{"compound": "NiAs-type barium oxide", "space_group": "P6_3/mmc", "system": "neutral oxygen vacancy, supercell size: 36 atoms", "method": "r2SCAN", "mean outward shift of the defect site's first shell of neighbours [Å]": 0.088, "largest shift of a host atom [Å]": 0.088}
{"compound": "Zn3BN3", "space_group": "P4/mmm", "system": "neutral nitrogen vacancy (6-fold site), supercell size: 28 atoms", "method": "PBE", "mean outward shift of the defect site's first shell of neighbours [Å]": -0.009, "largest shift of a host atom [Å]": 0.100}
{"compound": "tantalum molybdenum nitride TaMo2N3", "space_group": "Pmm2", "system": "neutral molybdenum on the tantalum site, supercell size: 24 atoms", "method": "PBE", "mean outward shift of the defect site's first shell of neighbours [Å]": 0.009, "largest shift of a host atom [Å]": 0.033}
{"compound": "W3MoSi8", "space_group": "Pmmm", "system": "neutral W vacancy (site 2 of 2), 24-atom cell", "method": "PBE", "mean outward shift of the defect site's first shell of neighbours [Å]": -0.057, "largest shift of a host atom [Å]": 0.071}